DFT results

Task: estimate the r2SCAN with HSE06 band edges result for a Cu_Ga center in CuBeGaSe3 (Cm) (remark: further charges may be stable).
Answer: transition level above valence band (-1/-2) 1.12 eV and transition level below conduction band (-1/-2) 0.68 eV

Q: What does r2SCAN+U give for Sc2CrF8 (010) (C2/m) (outermost layer 2 F, subsurface Sc2CrF4)?
A: The moment within spheres of topmost atoms (Cr) is 3.13 μB.

Q: What does r2SCAN+U give for HfV2O6 (C2/m)?
A: The magnetic moment is 0.00 μB per atom.

Q: What does r2SCAN+rVV10 with HSE06 band edges give for a Fe_Ge center in LaInGeS4 (P2_1) (in the growth that favours it most)?
A: The formation energy with Fermi level at valence band top (charge -4) is 7.73 eV.

Q: What does r2SCAN+rVV10 with HSE06 band edges give for N vacancy in C14H10N6S4Zn (P21212) (site 4c at 0.11 0.05 0.4, in equilibrium with the phases into which the crystal would decompose) (remark: further charges may be stable)?
A: The formation energy with Fermi level in mid gap is 2.23 eV.

Task: estimate the r2SCAN result for alpha-BaHf(PO4)2 (001) (outermost layer half a layer of Ba, subsurface O).
Answer: filled surface states above valence top 0.16 eV and tensile surface stress averaged over directions -0.9 N/m

Q: What does r2SCAN give for the (101) surface of LuB2C2 (P4/mbm) (ending in BC over BC)?
A: The work function is 4.06 eV.

Task: estimate the HSE06 result for cryolite-type Na3AlH6 (010) (outermost layer H, subsurface H and NaH, from the bulk band edges).
Answer: electron affinity 1.77 eV

Q: What does r2SCAN give for SrAgVO4 (010) (P2_1/m) (outermost layer O, subsurface SrAgVO2)?
A: The outer atoms move out from slab middle (O) is -0.17 Å.

Task: estimate the r2SCAN result for a neutral O vacancy in La2Fe2O3S2 (I4/mmm) (site 2a at 0 0 0, O-rich).
Answer: unrelaxed formation energy 4.61 eV and change of net moment 0.0 μB

Task: estimate the r2SCAN result for a random alloy of Ni0.733Rh0.267Al (Pm-3m).
Answer: mean nearest neighbour distances (Ni–Al) 2.50 Å and mean nearest neighbour distances (Rh–Al) 2.54 Å

Q: What does r2SCAN with HSE06 band edges give for a V_Zn center in Zn4B6O13 (I-43m) (in the growth that favours it most)?
A: The formation energy with Fermi level in mid gap is 2.32 eV.

Q: What does r2SCAN with HSE06 band edges give for a V_B center in LuBi(BO3)2 (R-3)?
A: The transition level above valence band (+3/+2) is 0.16 eV, the transition level below conduction band (+3/+2) is 5.09 eV, the transition level above valence band (+2/+1) is 0.71 eV, the transition level below conduction band (+2/+1) is 4.54 eV, the transition level above valence band (+1/0) is 1.43 eV and the transition level below conduction band (+1/0) is 3.82 eV.

Q: What does HSE06 give for a Li_Sr center in SrAl2Sb2O7 (R32) (remark: further charges may be stable)?
A: The transition level above valence band (0/-1) is 0.65 eV and the transition level below conduction band (0/-1) is 3.72 eV.

Task: estimate the r2SCAN+rVV10 with HSE06 band edges result for a Ti_V center in V2O5 (C2/m).
Answer: unpaired electrons (charge +2) 1, unpaired electrons (charge +1) 0.00 and unpaired electrons (charge -1) 0.00

Task: estimate the HSE06 result for CdCN2 (01-12) (R-3m) (outermost layer N, subsurface CdC, from the bulk band edges).
Answer: electron affinity 2.10 eV